DFT results

compound, case, functional, remark, unrelaxed removal energy of neutral OH (all atoms fixed) [eV]
(-111)-oriented hydroxylated monoclinic HfO2 with 2.3 terminal OH per nm² and 2.3 bridging OH per nm², "recoil ejection of OH from the surface, recoil group: whole OH, direction: outward normal, O-Hf bonds to surface: 2, depth of group's O below highest atom: 1.22 Å, cell: 1.31 nm², temperature: 0 K", RPBE on r²SCAN geometries, not checked against measurements, 6.09